Calculated properties

[r²SCAN+U] Pb2CrOsO6 [P4/mmm]: calculated energy band gap = 0.71 eV
[r2SCAN] ZrTaN [P4/nmm]: calculated energy band gap = 0.00 eV
[HSE06 with spin-orbit coupling] chalcopyrite lithium indium telluride: calculated energy band gap = 2.02 eV [experiment: band gap = 1.5 eV (tetragonal, direct)]
[PBE] LaCuI [P-3m1]: calculated energy band gap = 0.00 eV